Relaxed structures from a DFT study of interstitial Cu at the threading edge (a-type) dislocation in ZnO (P63mc)

They can include metastable forms and reference structures, such as a clean host or a free molecule. Learned potentials proposed many of the starting structures, and made any amorphous part.

The defect in the dipole's cell (CuO340Zn340, charge -1), relaxed in r2SCAN:
681
Lattice="27.3351 0 0 1.646 28.0585 -0.0001 0 0 10.4225" pbc="T T T"
Zn 6.267 9.15 0.007
Zn 7.688 12.083 0.001
Zn 7.682 17.739 -0.001
O 24.27 19.944 1.805
O 6.24 9.196 1.948
O 9.175 9.263 1.936
O 10.788 11.995 1.945
O 21.352 14.134 1.932
O 24.405 14.167 1.935
O 18.33 14.318 1.936
O 27.413 14.406 1.942
O 15.33 14.548 1.946
O 22.875 16.966 1.912
O 19.887 17.126 1.899
O 25.855 17.188 1.92
O 16.909 17.382 1.931
O 1.497 17.49 1.946
O 13.895 17.577 1.947
O 21.462 19.936 1.875
O 18.562 20.21 1.897
O 27.183 20.287 1.949
O 15.531 20.376 1.938
O 20.781 22.823 1.869
O 25.051 22.885 1.851
O 17.481 23.046 1.9
O 28.358 23.093 1.93
O 19.602 0.148 1.98
O 22.963 0.144 1.981
O 16.194 0.295 1.976
O 26.407 0.296 1.977
O 2.529 0.49 1.98
O 12.757 0.508 1.979
O 5.96 0.661 1.988
O 9.345 0.668 1.987
O 17.933 2.923 1.978
O 21.288 2.867 1.976
O 24.655 2.9 1.978
O 0.748 3.039 1.979
O 14.532 3.074 1.978
O 4.206 3.248 1.986
O 11.092 3.298 1.986
O 7.657 3.463 2.001
O 19.642 5.635 1.972
O 22.96 5.615 1.972
O 16.314 5.728 1.972
O 26.302 5.675 1.974
O 2.362 5.83 1.976
O 12.935 5.902 1.974
O 5.822 6.124 1.989
O 9.473 6.21 1.992
O 21.324 8.431 1.962
O 18.157 8.509 1.962
O 24.505 8.45 1.962
O 27.657 8.575 1.963
O 15.037 8.669 1.961
O 3.387 8.801 1.958
O 12.009 8.886 1.952
O 19.796 11.322 1.951
O 22.89 11.274 1.951
O 25.973 11.374 1.954
O 16.744 11.495 1.953
O 1.662 11.604 1.954
O 13.736 11.712 1.952
O 4.61 11.925 1.95
O 7.684 12.098 1.954
O 3.057 14.697 1.952
O 12.337 14.774 1.95
O 6.121 14.88 1.958
O 9.253 14.903 1.957
O 4.558 17.668 1.958
O 7.683 17.738 1.962
O 10.814 17.705 1.958
O 2.926 20.44 1.951
O 6.078 20.525 1.961
O 9.259 20.541 1.962
O 12.423 20.487 1.954
O 4.327 23.222 1.961
O 14.207 23.19 1.951
O 7.63 23.286 1.968
O 10.923 23.274 1.965
O 22.922 25.408 1.999
O 19.484 25.574 1.98
O 26.4 25.613 1.979
O 2.518 25.816 1.972
O 16.04 25.798 1.969
O 5.925 25.964 1.977
O 9.292 26.011 1.979
O 12.651 25.956 1.974
Zn 19.035 22.035 2.545
Zn 19.599 2.026 2.596
Zn 22.974 2.025 2.596
Zn 16.199 2.17 2.596
Zn 26.398 2.173 2.597
Zn 2.52 2.369 2.6
Zn 12.765 2.387 2.598
Zn 5.976 2.549 2.603
Zn 9.342 2.557 2.602
Zn 21.295 4.737 2.598
Zn 17.958 4.794 2.597
Zn 24.64 4.773 2.599
Zn 0.694 4.909 2.599
Zn 14.59 4.945 2.597
Zn 4.142 5.116 2.604
Zn 11.153 5.168 2.604
Zn 7.659 5.362 2.607
Zn 19.718 7.498 2.601
Zn 22.919 7.479 2.601
Zn 26.117 7.534 2.601
Zn 16.548 7.583 2.6
Zn 1.931 7.658 2.602
Zn 13.443 7.716 2.598
Zn 4.97 7.845 2.604
Zn 10.441 7.907 2.599
Zn 21.328 10.289 2.597
Zn 24.462 10.307 2.598
Zn 18.214 10.366 2.596
Zn 27.562 10.43 2.599
Zn 15.163 10.525 2.595
Zn 3.254 10.651 2.595
Zn 12.156 10.735 2.59
Zn 6.197 11.028 2.612
Zn 9.212 11.086 2.607
Zn 22.888 13.125 2.586
Zn 19.782 13.174 2.584
Zn 25.987 13.225 2.588
Zn 16.752 13.353 2.585
Zn 1.669 13.458 2.589
Zn 13.753 13.569 2.587
Zn 4.648 13.767 2.603
Zn 10.757 13.833 2.601
Zn 7.695 13.933 2.611
Zn 21.324 15.979 2.559
Zn 24.436 16.008 2.571
Zn 18.318 16.173 2.571
Zn 27.442 16.257 2.581
Zn 15.337 16.407 2.581
Zn 3.086 16.548 2.596
Zn 12.317 16.623 2.595
Zn 6.141 16.727 2.606
Zn 9.241 16.75 2.606
Zn 22.873 18.785 2.578
Zn 19.916 18.961 2.574
Zn 25.818 19.025 2.562
Zn 16.999 19.243 2.566
Zn 1.438 19.345 2.589
Zn 13.951 19.434 2.586
Zn 4.522 19.524 2.597
Zn 7.672 19.594 2.601
Zn 10.83 19.56 2.597
Zn 26.774 22.123 2.564
Zn 15.824 22.222 2.564
Zn 2.696 22.292 2.578
Zn 12.553 22.345 2.583
Zn 5.99 22.387 2.59
Zn 9.276 22.403 2.593
Zn 21.158 24.601 2.6
Zn 24.711 24.699 2.581
Zn 17.711 24.884 2.572
Zn 28.172 24.943 2.582
Zn 4.252 25.089 2.589
Zn 10.962 25.141 2.593
Zn 14.314 25.052 2.584
Zn 7.619 25.154 2.596
Zn 22.923 27.314 2.592
Zn 19.51 27.444 2.592
Zn 26.364 27.488 2.592
Zn 2.489 27.689 2.594
Zn 16.075 27.669 2.59
Zn 5.927 27.842 2.597
Zn 12.665 27.833 2.595
Zn 9.301 27.887 2.601
Zn 23.913 21.603 2.704
Zn 7.73 8.36 2.781
Cu 21.462 21.476 3.139
O 22.895 13.107 4.546
O 19.773 13.152 4.546
O 21.324 15.939 4.513
O 24.448 15.987 4.526
O 18.308 16.145 4.534
O 27.454 16.243 4.547
O 22.866 18.764 4.516
O 19.935 18.924 4.523
O 25.809 19.021 4.521
O 16.998 19.225 4.535
O 19.011 22.035 4.546
O 19.597 2.046 4.585
O 22.978 2.051 4.584
O 16.197 2.19 4.585
O 26.401 2.202 4.584
O 2.521 2.394 4.588
O 12.761 2.409 4.588
O 5.97 2.554 4.597
O 9.343 2.56 4.596
O 17.959 4.808 4.579
O 21.296 4.751 4.579
O 24.642 4.792 4.579
O 0.694 4.931 4.581
O 14.59 4.959 4.58
O 4.144 5.135 4.59
O 11.144 5.186 4.591
O 7.648 5.323 4.608
O 19.72 7.499 4.568
O 22.92 7.483 4.568
O 26.117 7.539 4.567
O 16.552 7.582 4.565
O 1.933 7.663 4.564
O 13.45 7.714 4.56
O 4.97 7.848 4.56
O 10.462 7.905 4.552
O 7.75 8.047 4.617
O 21.328 10.28 4.56
O 24.468 10.3 4.561
O 18.209 10.354 4.56
O 27.572 10.421 4.562
O 15.156 10.512 4.561
O 3.267 10.648 4.56
O 12.15 10.733 4.556
O 6.224 10.972 4.561
O 9.195 11.039 4.553
O 26.001 13.21 4.55
O 16.738 13.333 4.551
O 1.686 13.446 4.556
O 13.739 13.557 4.556
O 4.669 13.742 4.561
O 10.741 13.811 4.558
O 7.697 13.907 4.563
O 15.327 16.391 4.55
O 3.099 16.531 4.561
O 12.306 16.608 4.56
O 6.147 16.712 4.567
O 9.236 16.736 4.566
O 1.436 19.334 4.556
O 13.946 19.422 4.558
O 4.524 19.515 4.567
O 7.671 19.588 4.571
O 10.826 19.552 4.567
O 23.718 21.675 4.568
O 26.756 22.122 4.557
O 15.8 22.225 4.557
O 2.701 22.295 4.569
O 12.54 22.346 4.569
O 5.991 22.39 4.575
O 9.271 22.406 4.576
O 21.166 24.621 4.607
O 24.726 24.735 4.581
O 17.696 24.914 4.57
O 28.179 24.961 4.577
O 4.254 25.105 4.58
O 14.305 25.069 4.576
O 7.618 25.167 4.583
O 10.957 25.154 4.581
O 22.928 27.342 4.587
O 19.509 27.462 4.587
O 26.372 27.523 4.583
O 2.492 27.716 4.585
O 16.068 27.697 4.582
O 12.661 27.849 4.586
O 5.925 27.859 4.588
O 9.299 27.901 4.59
Zn 22.862 16.952 5.148
Zn 21.475 20.066 5.132
Zn 19.599 0.152 5.198
Zn 22.96 0.158 5.197
Zn 16.199 0.301 5.198
Zn 26.406 0.32 5.202
Zn 2.528 0.512 5.205
Zn 12.758 0.525 5.202
Zn 5.959 0.669 5.207
Zn 9.348 0.675 5.206
Zn 17.931 2.931 5.198
Zn 21.286 2.876 5.201
Zn 24.653 2.914 5.198
Zn 0.747 3.059 5.2
Zn 14.532 3.086 5.196
Zn 4.208 3.267 5.201
Zn 11.088 3.318 5.198
Zn 7.659 3.443 5.204
Zn 19.64 5.636 5.197
Zn 22.959 5.618 5.197
Zn 16.308 5.728 5.189
Zn 26.304 5.68 5.192
Zn 2.376 5.838 5.181
Zn 12.915 5.904 5.173
Zn 5.858 6.148 5.162
Zn 9.417 6.261 5.151
Zn 21.324 8.426 5.201
Zn 24.503 8.445 5.2
Zn 18.159 8.5 5.199
Zn 27.655 8.566 5.2
Zn 15.045 8.656 5.197
Zn 3.381 8.796 5.201
Zn 12.029 8.883 5.196
Zn 6.268 9.151 5.219
Zn 9.179 9.227 5.208
Zn 19.792 11.311 5.198
Zn 22.891 11.266 5.2
Zn 25.977 11.366 5.2
Zn 16.742 11.485 5.196
Zn 1.665 11.596 5.199
Zn 13.74 11.705 5.196
Zn 4.625 11.904 5.202
Zn 10.783 11.978 5.2
Zn 7.688 12.083 5.213
Zn 21.348 14.119 5.187
Zn 24.41 14.16 5.19
Zn 18.324 14.308 5.185
Zn 27.42 14.399 5.192
Zn 15.328 14.541 5.189
Zn 3.068 14.685 5.198
Zn 12.331 14.764 5.199
Zn 6.126 14.873 5.21
Zn 9.252 14.897 5.209
Zn 19.899 17.111 5.176
Zn 25.848 17.189 5.18
Zn 16.921 17.379 5.175
Zn 1.496 17.485 5.194
Zn 13.899 17.571 5.195
Zn 4.558 17.665 5.208
Zn 7.684 17.738 5.211
Zn 10.816 17.702 5.207
Zn 18.598 20.209 5.158
Zn 27.16 20.287 5.172
Zn 2.914 20.442 5.205
Zn 15.553 20.373 5.186
Zn 6.074 20.53 5.209
Zn 9.261 20.545 5.21
Zn 12.432 20.488 5.203
Zn 20.961 22.675 5.177
Zn 17.493 23.052 5.218
Zn 28.337 23.096 5.217
Zn 4.32 23.234 5.207
Zn 14.211 23.198 5.201
Zn 7.628 23.297 5.208
Zn 10.926 23.284 5.206
Zn 22.921 25.418 5.18
Zn 19.493 25.556 5.187
Zn 26.397 25.638 5.195
Zn 2.513 25.836 5.202
Zn 16.044 25.815 5.195
Zn 5.922 25.979 5.205
Zn 9.293 26.023 5.206
Zn 12.655 25.969 5.202
Zn 24.248 19.945 5.275
Zn 25.006 22.898 5.304
O 9.175 9.263 7.148
O 21.351 14.121 7.142
O 24.411 14.158 7.146
O 22.879 16.911 7.097
O 19.91 17.131 7.135
O 25.841 17.214 7.142
O 16.921 17.391 7.143
O 21.545 20.021 7.086
O 18.618 20.222 7.126
O 27.155 20.282 7.134
O 19.598 0.156 7.191
O 22.97 0.156 7.19
O 16.2 0.284 7.191
O 26.402 0.289 7.192
O 2.524 0.482 7.194
O 12.762 0.499 7.193
O 5.958 0.656 7.2
O 9.347 0.663 7.2
O 17.929 2.924 7.188
O 21.289 2.869 7.189
O 24.659 2.903 7.188
O 0.747 3.035 7.191
O 14.533 3.07 7.19
O 4.205 3.244 7.198
O 11.093 3.294 7.199
O 7.657 3.46 7.214
O 19.641 5.635 7.184
O 22.961 5.615 7.184
O 16.312 5.729 7.184
O 26.304 5.675 7.185
O 2.362 5.829 7.188
O 12.935 5.9 7.186
O 5.822 6.122 7.201
O 9.473 6.208 7.204
O 21.324 8.429 7.174
O 24.506 8.449 7.174
O 18.155 8.508 7.173
O 27.659 8.575 7.174
O 15.037 8.67 7.172
O 3.387 8.802 7.171
O 12.009 8.886 7.164
O 6.24 9.197 7.16
O 19.795 11.318 7.162
O 22.891 11.27 7.162
O 25.975 11.371 7.164
O 16.744 11.498 7.165
O 1.661 11.608 7.167
O 13.737 11.714 7.164
O 4.61 11.926 7.162
O 10.788 11.995 7.157
O 7.684 12.098 7.166
O 18.333 14.324 7.151
O 27.41 14.416 7.158
O 15.333 14.552 7.158
O 3.057 14.7 7.163
O 12.338 14.776 7.162
O 6.121 14.882 7.17
O 9.253 14.905 7.169
O 1.493 17.496 7.16
O 13.9 17.581 7.16
O 4.556 17.67 7.17
O 7.683 17.74 7.174
O 10.817 17.707 7.17
O 24.209 20.055 7.213
O 2.91 20.438 7.167
O 15.562 20.372 7.151
O 6.072 20.525 7.175
O 9.262 20.541 7.176
O 12.436 20.486 7.168
O 21.116 22.747 7.173
O 17.607 23.003 7.197
O 28.262 23.051 7.194
O 4.298 23.211 7.184
O 14.247 23.176 7.179
O 7.625 23.282 7.185
O 10.934 23.269 7.183
O 22.931 25.46 7.18
O 19.509 25.551 7.184
O 26.376 25.597 7.186
O 2.5 25.798 7.188
O 16.06 25.779 7.183
O 12.66 25.948 7.188
O 5.918 25.956 7.19
O 9.292 26.006 7.191
O 24.804 22.82 7.264
Zn 22.858 18.727 7.699
Zn 20.021 18.999 7.716
Zn 22.901 21.625 7.676
Zn 19.31 21.994 7.714
Zn 19.595 2.032 7.806
Zn 22.978 2.033 7.807
Zn 16.2 2.163 7.807
Zn 26.397 2.168 7.809
Zn 2.519 2.363 7.812
Zn 12.767 2.381 7.81
Zn 5.975 2.546 7.815
Zn 9.343 2.553 7.815
Zn 21.295 4.739 7.81
Zn 17.956 4.795 7.809
Zn 24.642 4.775 7.81
Zn 0.694 4.907 7.811
Zn 14.589 4.942 7.808
Zn 4.142 5.113 7.816
Zn 11.154 5.166 7.815
Zn 7.659 5.361 7.819
Zn 19.717 7.498 7.812
Zn 22.92 7.479 7.812
Zn 26.118 7.534 7.813
Zn 16.547 7.582 7.811
Zn 1.932 7.656 7.814
Zn 13.443 7.716 7.809
Zn 4.97 7.845 7.815
Zn 10.441 7.906 7.81
Zn 21.328 10.287 7.808
Zn 24.464 10.306 7.809
Zn 18.212 10.365 7.808
Zn 27.564 10.429 7.81
Zn 15.163 10.526 7.807
Zn 3.254 10.653 7.806
Zn 12.156 10.735 7.801
Zn 6.197 11.029 7.824
Zn 9.212 11.086 7.819
Zn 22.891 13.12 7.796
Zn 19.779 13.169 7.795
Zn 25.992 13.221 7.8
Zn 16.754 13.357 7.796
Zn 1.667 13.464 7.801
Zn 13.755 13.572 7.798
Zn 4.647 13.769 7.814
Zn 10.758 13.834 7.812
Zn 7.695 13.934 7.822
Zn 21.33 15.959 7.783
Zn 24.447 15.998 7.783
Zn 18.327 16.183 7.778
Zn 27.431 16.272 7.791
Zn 15.347 16.414 7.79
Zn 3.081 16.552 7.806
Zn 12.322 16.627 7.806
Zn 6.139 16.729 7.817
Zn 9.243 16.752 7.817
Zn 25.772 19.064 7.783
Zn 17.05 19.255 7.772
Zn 1.405 19.356 7.794
Zn 13.974 19.439 7.794
Zn 4.511 19.527 7.808
Zn 7.671 19.597 7.812
Zn 10.838 19.563 7.808
Zn 26.576 22.07 7.762
Zn 15.892 22.212 7.775
Zn 2.645 22.288 7.789
Zn 12.574 22.345 7.797
Zn 5.976 22.387 7.803
Zn 9.278 22.404 7.806
Zn 21.205 24.617 7.764
Zn 24.671 24.695 7.793
Zn 17.738 24.872 7.791
Zn 28.145 24.922 7.795
Zn 14.326 25.045 7.798
Zn 4.243 25.082 7.804
Zn 10.966 25.138 7.807
Zn 7.617 25.151 7.809
Zn 22.927 27.339 7.801
Zn 19.518 27.43 7.801
Zn 26.358 27.475 7.804
Zn 2.483 27.675 7.807
Zn 16.08 27.656 7.804
Zn 5.924 27.836 7.81
Zn 12.667 27.826 7.809
Zn 9.302 27.883 7.814
Zn 7.73 8.36 7.993
O 21.33 15.947 9.738
O 24.45 15.987 9.74
O 18.313 16.157 9.742
O 22.862 18.72 9.657
O 19.97 18.959 9.684
O 25.761 19.061 9.744
O 17.03 19.234 9.746
O 19.279 21.994 9.729
O 19.596 2.051 9.796
O 22.981 2.052 9.796
O 16.199 2.183 9.795
O 26.399 2.192 9.796
O 2.519 2.387 9.8
O 12.764 2.4 9.8
O 5.97 2.55 9.808
O 9.344 2.555 9.808
O 17.958 4.809 9.79
O 21.297 4.753 9.79
O 24.643 4.792 9.791
O 0.694 4.927 9.793
O 14.59 4.957 9.792
O 4.143 5.132 9.801
O 11.146 5.183 9.802
O 7.648 5.321 9.819
O 19.72 7.5 9.779
O 22.92 7.484 9.78
O 26.117 7.539 9.778
O 16.552 7.583 9.777
O 1.932 7.662 9.775
O 13.451 7.713 9.771
O 4.969 7.848 9.771
O 10.462 7.903 9.763
O 7.749 8.046 9.828
O 21.328 10.282 9.772
O 24.468 10.301 9.773
O 18.209 10.356 9.772
O 27.572 10.422 9.774
O 15.157 10.514 9.772
O 3.265 10.649 9.772
O 12.151 10.733 9.767
O 6.223 10.972 9.772
O 9.195 11.038 9.764
O 22.894 13.11 9.758
O 19.773 13.156 9.757
O 26.003 13.211 9.762
O 16.741 13.339 9.763
O 1.681 13.453 9.768
O 13.74 13.559 9.767
O 4.667 13.743 9.773
O 10.741 13.812 9.77
O 7.696 13.908 9.774
O 27.437 16.261 9.757
O 15.331 16.396 9.76
O 3.092 16.534 9.772
O 12.307 16.61 9.771
O 6.144 16.714 9.778
O 9.236 16.738 9.778
O 1.405 19.341 9.768
O 13.962 19.425 9.767
O 4.511 19.517 9.778
O 7.668 19.59 9.782
O 10.831 19.555 9.778
O 23.005 21.722 9.77
O 26.603 22.08 9.768
O 15.88 22.214 9.767
O 2.653 22.291 9.779
O 12.569 22.347 9.781
O 5.977 22.391 9.787
O 9.276 22.407 9.787
O 21.205 24.624 9.781
O 24.675 24.712 9.801
O 17.737 24.889 9.785
O 28.149 24.945 9.788
O 4.243 25.099 9.792
O 14.324 25.059 9.787
O 7.616 25.165 9.794
O 10.964 25.15 9.792
O 19.517 27.449 9.796
O 22.928 27.354 9.803
O 26.361 27.496 9.797
O 2.484 27.701 9.796
O 16.078 27.676 9.794
O 12.666 27.84 9.798
O 5.922 27.854 9.8
O 9.3 27.896 9.801
Zn 24.158 20.04 10.276
Zn 24.768 22.803 10.288
Zn 17.634 22.998 10.344
Zn 19.596 0.162 10.41
Zn 22.965 0.163 10.41
Zn 16.205 0.292 10.407
Zn 26.396 0.306 10.409
Zn 2.521 0.503 10.413
Zn 12.768 0.513 10.41
Zn 5.958 0.664 10.417
Zn 9.352 0.668 10.416
Zn 17.928 2.933 10.41
Zn 21.287 2.877 10.411
Zn 24.656 2.916 10.411
Zn 0.745 3.054 10.41
Zn 14.534 3.082 10.407
Zn 4.207 3.263 10.411
Zn 11.091 3.313 10.408
Zn 7.66 3.44 10.414
Zn 19.639 5.637 10.408
Zn 22.96 5.619 10.409
Zn 16.307 5.729 10.4
Zn 26.305 5.681 10.404
Zn 2.375 5.836 10.392
Zn 12.916 5.903 10.384
Zn 5.857 6.146 10.373
Zn 9.418 6.259 10.362
Zn 21.324 8.427 10.412
Zn 24.504 8.446 10.412
Zn 18.158 8.502 10.411
Zn 27.655 8.568 10.412
Zn 15.045 8.658 10.408
Zn 3.381 8.797 10.411
Zn 12.029 8.882 10.407
Zn 9.179 9.226 10.419
Zn 19.792 11.314 10.409
Zn 22.891 11.268 10.411
Zn 25.978 11.367 10.412
Zn 16.742 11.489 10.406
Zn 1.663 11.601 10.409
Zn 13.74 11.706 10.407
Zn 4.624 11.905 10.413
Zn 10.782 11.978 10.411
Zn 21.347 14.121 10.4
Zn 24.412 14.158 10.402
Zn 18.326 14.317 10.394
Zn 27.415 14.413 10.399
Zn 15.328 14.544 10.399
Zn 3.067 14.688 10.41
Zn 12.331 14.765 10.41
Zn 6.126 14.874 10.42
Zn 9.252 14.898 10.42
Zn 22.877 16.94 10.39
Zn 19.897 17.131 10.362
Zn 25.832 17.218 10.383
Zn 16.921 17.385 10.387
Zn 1.491 17.488 10.403
Zn 13.9 17.573 10.405
Zn 4.555 17.667 10.418
Zn 10.816 17.704 10.417
Zn 21.51 19.872 10.403
Zn 18.626 20.214 10.36
Zn 27.133 20.28 10.411
Zn 2.896 20.44 10.41
Zn 15.571 20.369 10.397
Zn 6.067 20.53 10.418
Zn 9.263 20.545 10.419
Zn 12.443 20.487 10.412
Zn 21.101 22.722 10.363
Zn 28.244 23.063 10.373
Zn 4.289 23.224 10.407
Zn 14.264 23.182 10.397
Zn 7.624 23.292 10.414
Zn 10.941 23.277 10.411
Zn 22.913 25.449 10.416
Zn 19.526 25.545 10.411
Zn 26.363 25.602 10.412
Zn 2.492 25.817 10.41
Zn 16.073 25.787 10.406
Zn 5.915 25.972 10.415
Zn 9.296 26.017 10.416
Zn 12.669 25.957 10.412
